{"formula": "amorphous Ga-Zn oxide (Ga:Zn = 2:1)", "case": "O atom (bonded to 3 Ga at 1.89 to 1.92 Å), defect-free, quenched sample 3", "xc": "r²SCAN with semicore states", "remark": "such values missed their lab check; a learned potential made the glass", "electric quadrupole coupling constant C_Q of the O-17 nucleus [MHz]": 5.96}
{"formula": "amorphous In-Ga oxide (In:Ga = 1:5)", "case": "O atom (bonded to 1 In and 2 Ga at 1.85 to 2.25 Å), defect-free, quenched sample 4", "xc": "LAK on r²SCAN geometries", "remark": "such values missed their lab check; a learned potential made the glass", "electric quadrupole coupling constant C_Q of the O-17 nucleus [MHz]": 3.51}